DFT (r2SCAN) run on Co_Al at the Al-terminated θ-CuAl2(001)/O-terminated α-quartz SiO2(0001) coincidence interface, substituting for Al 3.4 Å from the interface plane, one solute atom per 1.08 nm², matched at 3:5 surface cells, rotated by 15°, SiO2 strained by 3.5% and -0.4% (remark: not checked against measurements; an idealized interface, with no sites tried inside the SiO2; the partner has distorted; may depend strongly on the coverage) finished: segregation energy E_seg (zero: solute substituting in bulk CuAl2, negative: bound) = -0.32 eV